DFT results

Sb2 Sn1 Zn2 (100) surface (space group I4cm, no. 108), thickness t = 8.3 Å by GGA-PBEsol → mean distance to the nearest neighbour 2.658 Å, distance between the film's outermost nuclei 7.486 Å, shortest distance between two atoms 2.582 Å